| crystal | theory | remark | result |
|---|---|---|---|
| the reaction Ru(CH3)Cp(CO)2* + H* → Ru(CH3)(CO)2* + CpH* on Ru(0001) | harmonic transition-state theory on rev-vdW-DF2 | this method missed its lab check on barriers; only an estimate, as no saddle converged | log₁₀(k_1/s⁻¹), forward step, per site with θ = 1 for each adsorbed reactant, T = 200 °C 3.3; log₁₀(k_1/s⁻¹), forward step, per site with θ = 1 for each adsorbed reactant, T = 300 °C 5.1; log₁₀(k_1/s⁻¹), forward step, per site with θ = 1 for each adsorbed reactant, T = 400 °C 6.5; log10 of the reverse rate constant in s⁻¹ at 300 °C, per site at unit coverages 2.1 |
| MoOF3* → MoF3* + O* on Mo(111) | harmonic transition-state theory on r²SCAN+rVV10//rev-vdW-DF2 | the same calculation in rev-vdW-DF2 missed its lab check on barriers | log10 of the forward rate constant in s⁻¹ at 200 °C 4.2; log10 of the forward rate constant in s⁻¹ at 300 °C 5.7; log10 of the forward rate constant in s⁻¹ at 400 °C 6.8; log10 of the reverse rate constant in s⁻¹ at 300 °C, per site at unit coverages 2.6 |